- hydroxylated monoclinic HfO$_2$(-111) slab carrying 2.3 terminal OH groups, 2.3 bridging OH groups and 2.3 H$_2$O molecules per square nanometer of surface, surface O atom (bonded to H and Hf, and to Al of the adsorbate; level with the adsorbate-free surface's top heavy atom) beside the adsorbed product of the step O-H* + AlMe2(OiPr) → O-AlMe(OiPr)* + CH4, adsorbed at a surface density of 0.76 × 10¹⁴ per cm²: HSE06 ΔSCF on r2SCAN+rVV10 geometries (remark: its lab check passed, but had no case like this; the product may have lower forms) O 1s BE (vs. E$_{vac}$ of the adsorbate-free surface, one-point calibration to experiment) 537.04 eV, oxygen 1s core-electron binding energy shift (ΔCEBE) from the same level in the substrate 2.31 eV